Computed values

CsKBrI (P4mm)
functional: PBEsol
electron band mass: 0.36 m₀